DFT results

Calculations on MgCu4Sn-type Ni4PrMg with mBEEF yield an average DOS within approximately ±0.4 eV of the Fermi level of 1.067 states/eV per atom, a spin polarization P close to the Fermi level of 65.87 % and a maximum site-projected spin moment of 2.053 μ_B.